AuSn2Sr (P2_1/m); r²SCAN; main component Vzz of the EFG tensor at Sr 2.14 ×10²¹ V/m²; asymmetry parameter of the electric field gradient at Sr 0.77; magnitude of the Sr quadrupole coupling constant 15.8 MHz; highest Sr NQR frequency 2.50 MHz